Simulation summary

Crystal & Space group & System & Method & Remark & Result & expt. \\
\hline
hexagonal HfRuGe & P-62m & - & r2SCAN & - & calculated E_gap 0.00 eV & - \\
orthorhombic Li4TiS4 & I222 & - & r2SCAN+rVV10 & - & calculated density 1.94 g cm⁻³; E_compound − E_competing phases 103 meV/atom; cohesion energy 4.08 eV/atom & - \\
SnSe with Na impurities at 10^20.03 cm⁻³, grown at 500 °C under conditions corresponding to 1 on a scale from anion-poor (0) to anion-rich (1) & - & - & VASP (PBEsol with hybrid band edges) & - & log₁₀ of the hole density in cm⁻³ 20.03; log10 of the compensating charge density in cm⁻³ 16.18; thermodynamic supersaturation -0.00893 eV & - \\
monoclinic Y2Os2Al & C2/c & - & r2SCAN & - & calculated density 9.38 g cm⁻³; E_compound − E_competing phases 52 meV/atom; cohesion energy 6.03 eV/atom; DOS at the Fermi level 0.69 per eV per atom & - \\
AuIn2 (C1) phase at In richness 0.8 & - & - & VASP (PBEsol) & - & percentage of {100} facets 9.58 %; work-function variation 15 meV; averaged surface stress 0.449 N/m & - \\
monoclinic Li2SeO3 & C2/m & - & optB86b-vdW & - & total magnetic moment per atom 0.00 μ_B/atom & - \\
tetragonal YThH4 & P4/mmm & (101)-oriented surface & r2SCAN+rVV10 & - & work function 2.81 eV & - \\
SiC: 4H-SiC with 2 N added and 3 C removed, in charge state +2, structure f37902 & - & - & our DFT code (PBEsol) & - & ΔE vs. initial structure -0.17 eV & - \\
BAs with Be impurities at 10^18 cm⁻³, grown at 900 °C under conditions corresponding to 1 on a scale from anion-poor (0) to anion-rich (1) & - & - & VASP (PBEsol with hybrid band edges) & in holes, at the solubility limit & log10 of the doping limit in cm⁻³ 19.22 & - \\
MoSi2-type Zr2Pd & - & - & r2SCAN & - & calculated density 7.99 g cm⁻³; E_compound − E_competing phases -35 meV/atom; cohesion energy 5.65 eV/atom; DOS at the Fermi level 0.61 per eV per atom & Zr2Pd (amorphous): density 7.85 g/cm³ (melt-spun metallic glass, nominal composition) \\
defect chalcopyrite CdAl2Te4 & - & - & r2SCAN & - & enthalpy of formation -0.59 eV/atom & - \\
orthorhombic YRuIn & Pnma & - & r2SCAN & - & total magnetic moment per atom 0.00 μ_B/atom & - \\
InP on Ge at +1.8% strain, cation first, with Si–Al pairs & - & - & VASP (LAK) & positive if it keeps its carrier in the second material & valence-band offset ΔEv 1.17 eV; conduction band edge offset 0.156 eV & - \\
rhombohedral MgTiF6 (magnesium hexafluorotitanate) & R-3 & - & r2SCAN & - & calculated density 2.93 g cm⁻³; E_compound − E_competing phases -63 meV/atom; cohesion energy 5.22 eV/atom & - \\
InSe with Mg impurities at 10^16.65 cm⁻³, grown at 600 °C under conditions corresponding to 0.8 on a scale from anion-poor (0) to anion-rich (1) & - & - & VASP (PBEsol with hybrid band edges) & in holes, at the solubility limit & log10 of the doping limit in cm⁻³ 1.120 & - \\
cubic Li2CdPb & F-43m & - & r2SCAN & - & enthalpy of formation -0.30 eV/atom & - \\